Calculations on SnO2 (Imm2) with an optimally tuned hybrid with spin-orbit coupling yield a calculated band gap of 2.9 eV. Experiment gives SnO2 (tetragonal) a band gap of 3.6 eV (bulk value).
Calculations on Hg3In2Te4 (C2/c) with hybrid DFT (HSE06) yield a calculated band gap of 1.0 eV.
Calculations on VMgO3 (Cc) with r2SCAN+U yield a formation energy of -2.7 eV/atom.
With DFT (r2SCAN), we obtain for RbCrSe2 (R-3m) a largest site-resolved magnetic moment of 3.02 μB, a saturation magnetic polarisation Js of 0.35 T and an energy advantage of parallel spin alignment over the best alternative arrangement of 0.0 meV per magnetic atom.